DFT results

At the DFT-HSE06 level, HfTiGe2O8 (space group I-4) shows a calculated VBM–CBM gap of 4.33 eV.
According to CAM-B3LYP, zinc-blende InP (space group F$\bar{4}$3m, no. 216) (biaxial ε$_{∥}$ = -2.25%, (110) plane) has a calculated VBM–CBM gap of 3.83 eV. Experiment gives unstrained InP (zincblende, F-43m) a band gap of 1.34 eV (300 K).